DFT results

Formula  Symmetry  Theory  Theoretical minimum direct energy gap [eV]
orthorhombic CKNS  Ima2  r2SCAN  4.66